First-principles data

Crystal, Space group, System, Method, Density of states within about 0.2 eV of the Fermi level [states/eV per atom], Spin polarisation near the Fermi level [%]
TiTa2NbO8, Imm2, "(010) surface, 6.9 Å film", PBEsol, 0.547, 13.97